formula & space group & case & theory & remark & result \\
\hline
adsorbate-free Mo(110) & - & reaction SiH2* → SiH* + H* (further dissociation; following SiH4 → SiH3* + H* and then SiH3* → SiH2* + H*; the grafted Si is bonded to four Mo of the surface), 1.12 nm² supercell & r2SCAN+rVV10 & not checked against measurements & forward activation energy 0.01 eV; reverse reaction barrier 0.20 eV \\
amorphous InGaZnO4 of low density (5.24 g/cm³) & - & 10 O atoms (those within 4 Å of the defect) at an O vacancy holding one H (charge +1; as H on metal; the missing O was bonded to 1 In and 2 Zn; nearest metals In at 1.9 Å, Zn at 2.2 Å, Zn at 2.3 Å, Zn at 3.3 Å and In at 4.1 Å) & r2SCAN & not checked against measurements; a learned potential made the glass; includes a lasting rearrangement of the glass; without the cell's charged background, about 0.2 eV higher per unit of positive charge & mean O 1s ΔBE (initial state, same atoms, defective minus defect-free) 0.16 eV \\
α-quartz SiO$_2$(0001) surface with 9.7 F atoms/nm² & - & etch step (*O)SiF3 + CF2(g) → SiF3-CF2-*O (CF2 inserting into the Si-O back bond; once the site has reacted with 1 HF), cell area 1.44 nm² & rev-vdW-DF2//r2SCAN+rVV10 & r2SCAN+rVV10 missed its lab check on barriers & activation energy E$_a$ with respect to the adsorbed reactant state 1.06 eV; transition-state energy relative to the separated reactants 0.87 eV; activation energy of the reverse reaction 1.45 eV; overall energy barrier (largest rise from any state to a later one) 1.06 eV \\
bare Ru(0001) & - & full inhibitor layer of trimethoxy(propyl)silane (bound by Si(nPr)(OMe)3 → SiC6H15O3* + ½ H2), 1.57 nm² cell, 1.9 molecules per nm² & r2SCAN+rVV10 & - & maximum gap diameter in the layer after loss of its most weakly bound molecule 5.5 Å; van der Waals surface coverage 0.91; widest opening diameter 1.5 Å; ⟨z$_{top}$⟩ of the adsorbed molecules relative to the surface 6.3 Å \\
glassy HfO$_2$ & - & reaction Hf-O + H2O → Hf-OH + H-O of one molecule with one Hf-O bond, for one 2.2 Å Hf–O linkage taken as typical, its attacked Hf having 6 bonds to O and its outgoing O bridging 4 Hf at 99°, 102° and 105° to the linkage & r2SCAN on r2SCAN+rVV10 geometries & barely checked against measurements; a learned potential made the glass; other bonds change too; probably about 0.2 eV too low, to judge by coupled cluster on molecules; the search is unsure in glasses with a metal; the attacked bond doesn't fully break; a higher saddle may lie on the way & E$_{TS}$ (vs. free gas + empty glass) 1.99 eV \\
β-Si3N4 & P63/m & P on Si's site, charge -1, atom: N with 2 Si at 1.62 Å, 1.8 Å from the defect & r2SCAN ΔSCF & such values missed their lab check & N 1s BE shift referenced to the same crystallographic site in the pristine host -3.08 eV; N 1s binding energy minus its site-averaged value in the defect-free lattice -3.38 eV; initial-state term of ΔE$_B$(N 1s) (defective minus perfect crystal, same site) -2.92 eV; final-state contribution to the N 1s core-level shift relative to the same site in the perfect crystal -0.16 eV \\
amorphous 2:3:1 indium-gallium-zinc oxide & - & O atom (neighbours Ga at 1.86 Å (which has 4 O), Ga at 2.04 Å (4 O), Zn at 2.13 Å (4 O), In at 2.20 Å (6 O); 2.71 Å from the defect) at an O vacancy holding two H (charge 0; as two H on metals; the missing O was bonded to 1 In and 2 Ga; nearest metals Ga at 1.8 Å, In at 2.1 Å, Ga at 2.5 Å, Zn at 3.3 Å and Ga at 3.4 Å) & HSE06 on r2SCAN geometries & such values missed their lab check; a learned potential made the glass & nuclear quadrupole coupling constant C_Q of ¹⁷O -2.88 MHz; electric-field-gradient (EFG) asymmetry η 0.45 \\
a-Al$_2$O$_3$ with a surface OH coverage of 7.2 per nm² & - & reaction O-H* + Mo(MeCp)(CO)2(NO) → O-Mo(CO)2(NO)* + MeCpH (Mo(MeCp)(CO)2(NO) = dicarbonyl(methylcyclopentadienyl)(nitrosyl)molybdenum) at a full inhibitor layer of acetylacetone (enol) (bound by Hacac + OH* → C5H7O2* + H2O; 3.6 per nm²), surface cell area 1.11 nm² & optB88-vdW//r2SCAN+rVV10 & not checked against measurements; a surface atom is drawn up, over an unknown barrier; an unconfirmed saddle; one patch of a glass that a learned potential made; the slab has a lower form & transition-state energy relative to the separated reactants 1.84 eV; reaction barrier from the adsorbed state 2.62 eV; transition-state energy difference between the inhibited and uninhibited surfaces (inhibited − uninhibited, each at its best site) 1.85 eV \\
silicon (100) surface in the 2×1 reconstruction with one chlorine atom bonded to each dimer atom & - & Al atom (in C4H10Al; bonded to 2 C, and to Cl of the surface) of reacted AlEt3 (split into C4H10AlCl (with Cl from the slab, with no bond to the surface) and C2H5 (on Si)), surface coverage 0.85 nm⁻² & r2SCAN ΔSCF on r2SCAN+rVV10 geometries & its lab check passed, but had no case like this; its calibration, in a metal, may not carry over; other products may be lower & binding energy E$_b$ of the aluminum 2p3/2 level with respect to the vacuum level of the surface without adsorbates (calibrated to one measured line) 78.79 eV \\
low-k organosilicate glass (SiCOH) with a 1:3 CH3:Si ratio (Si$_{30}$C$_{10}$O$_{55}$H$_{30}$ supercell) & - & one HCl molecule, bottleneck geometry for a single cell: centre to nearest atom of the empty glass 1.31 Å, shortest guest–glass separation H···H 2.37 Å & rev-vdW-DF2 on r2SCAN+rVV10 geometries & not checked against measurements; the glass is a bond-switching model; what the saddle joins is unconfirmed; a lower path may be missing; the top is approximate, as no saddle converged & percolation barrier for permeation through the glass, measured from the free gas 0.71 eV; overall diffusion barrier along the optimal minimum-energy path (MEP) through the glass, referenced to the lowest-energy site 1.15 eV \\
perovskite BaTiO3 with 2 Y for Ba and 1 Ba vacancy in 8 formula units & - & lowest arrangement found, stress-free, space group P4mm, pseudocubic axes a ≤ b ≤ c & r2SCAN+rVV10 & not checked against measurements; functionals give different forms of the perovskite cell & lattice parameter along the a axis 3.860 Å; unit cell parameter b 3.860 Å; unit-cell edge length c 4.229 Å; formula-unit volume 63.02 Å^3; average M–X–M angle between connected octahedra 160.0 deg \\
Al at the Σ11 (113)[1-10] symmetric tilt grain boundary in fcc Cu & - & substituting for Cu, 1.18 solute atoms per nm² & LAK + Landauer transport & the same calculation in r2SCAN missed its lab check on pure metals' clean boundaries; may not be converged & Δγ$_{GB}$ (specific resistance change from the clean GB) 0.018 fΩ m²; area-normalized resistance 0.0850 fΩ m²; average electron reflection coefficient 8.78 %; specific Landauer conductance (per unit area) 1.033 ×10¹⁵ S/m² \\